RuSiZr [#11] was studied in DFT (PBEsol), where its electronic density of states near the Fermi level (within about 0.4 eV) equals 0.634 states/eV per atom and its total-energy difference E − E_P-62m equals 63.41 meV per atom.